crystal; space group; system; functional; result
ZrNbN2; P4/mmm; +2% uniaxial strain along [001]; LDA; DOS near E_F (about ±0.2 eV) 0.433 states/eV per atom
PtNi3Si4; No. 6; -1.5% biaxial strain in the (100) plane; PBE; "DOS near E_F (about ±0.2 eV) 0.293 states/eV per atom; energy difference ΔE with respect to the unstrained lattice 5.479 meV atom⁻¹; mean in-plane stress σ_∥ (positive = tensile) -4.416 GPa"
TiCr3Al2C2; No. 156; -2.4% uniaxial strain along [11-20]; PBEsol; "DOS near E_F (about ±0.2 eV) 0.601 states/eV per atom; energy difference ΔE with respect to the unstrained lattice 7.133 meV atom⁻¹; uniaxial stress (tension positive) -8.345 GPa"
ordered HfSe0.25S0.75Te; -; nanosheet, -1% biaxial strain in its plane; PBEsol; "DOS near E_F (about ±0.2 eV) 0.226 states/eV per atom; energy difference ΔE with respect to the unstrained lattice 2.369 meV atom⁻¹; average in-plane stress (tensile positive) -0.655 N/m"